Compound, Functional, Remark, Shortest Al–Cu bond length between adsorbate and surface [Å], Shortest bond from adsorbate Al to surface Al [Å], Shortest N–Al bond length between adsorbate and surface [Å], Shortest C–Al bond length between adsorbate and surface [Å], Al–N bond distance in the adsorbate [Å], Longest C-N bond length in the adsorbate [Å]
Al(N(CH3)2)2Cp adsorbed on Al/Cu-terminated θ-CuAl2(101), rev-vdW-DF2, the surface itself rearranges, 2.38, 2.84, 2.04, 2.43, 2.02, 1.49